DFT results

crystal	symmetry	system	functional	remark	result
CoSi2	Fm-3m	Zn on Co's site, rich limits set by the pure elements or spontaneous vacancies, ignoring other compounds	optB86b-vdW on r2SCAN geometries	not checked against measurements	heat of solution of bulk zinc at the Co-rich limit 2.23 eV; heat of solution of bulk zinc at the Si-rich limit 0.89 eV
substrate-free HfO2 film with a thickness of 8 cation layers, cut parallel to the (011) plane of the polar Pca21 crystal	-	polar axis c, with 1 × (O replaced by N on the positive face and H⁺ added on the negative face) per 37 Å² cell	one-shot HSE06 on r2SCAN+rVV10 orbitals and geometries	not checked against measurements; the bare film is only metastable; sensitive to the arrangement of H	ionisation energy change ΔIE from the bare film (bulk band-edge reference, two-face average) -0.04 eV
F_O in amorphous In-Ga oxide (In:Ga = 1:2)	-	mean over 4 sites with 2 In + 1 Ga around the replaced O	DFT-HSE06	a learned potential made the glass; not checked against measurements	Fermi level, counted upwards from the conduction band minimum, at which the ion takes two electrons and parts into a neutral O vacancy and a distant ion (charge +1) 0.28 eV
aqueous [La(C10H12N2O8)(H2O)3]⁻	-	roughly capped square antiprismatic, singlet, ligand bound by 2 amine N and 4 carboxyl O; ligand, in any protonation state: ethylenediaminetetraacetate	ωB97M-V/SMD//B3LYP-D4 with 12 explicit outer waters	-	summed IAO partial charge of the outer waters -0.31 e